Simulation summary

| Compound | Symmetry | Theory | ΔE (vs. P21/c phase) [meV per atom] |
|---|---|---|---|
| rutile HfO2 | P42/mnm | PW91 | 26.22 |